Calculated properties

When polar orthorhombic ZrO2 (S.G. 29, Pca21), 3.12% O site vacancies, uncompensated (Zr32O62 supercell of a (111) film at -2% biaxial strain, uniform switching path through the tetragonal structure) is calculated with HSE06 on r2SCAN+rVV10 geometries (remark: not checked against measurements), the ferroelectric switching barrier is 30.8 meV per formula unit.
When wurtzite GaN with Zn on 8.33% of the cation sites and Zr on 8.33% of the cation sites ((0001) film at +2% biaxial strain, one quasi-random Ga40Zn4Zr4N48 cell, lowest unconstrained path found for polarization reversal in 48 formula units) is calculated with DFT-LDA (remark: not checked against measurements), the ferroelectric switching barrier is 93.8 meV per formula unit.
We ran GGA-PBEsol on polar orthorhombic Hf0.5Zr0.5O2 (space group 29) with cation-site Ba at 6.25% and compensating O vacancies on 3.12% of the O sublattice ((111) film, equibiaxial strain +2%, one SQS realization (Hf15Zr15Ba2O62), lowest unconstrained path found for polarization switching in 32 f.u.) (remark: not checked against measurements; the polar phase is strongly distorted; may be too low) and found that its ferroelectric switching barrier is 39.4 meV per formula unit.
When Pca2₁ Hf0.5Zr0.5O2:N (3.12% anion-site substitution, 1.56% of O sites vacant for charge compensation) (film orientation (001), biaxial strain 0%, one Hf16Zr16O61N2 SQS, switching path: uniform, via Pbcm, oxygen through the cation planes) is calculated with r2SCAN+rVV10 (remark: not checked against measurements), the ferroelectric switching barrier is 167.8 meV per formula unit, the ΔE between final and initial polarization states, E_final − E_initial, with dopants kept on their original sites is 18.1 meV per formula unit and the spontaneous polarization Ps (half the switched charge along c) is 67.2 μC/cm².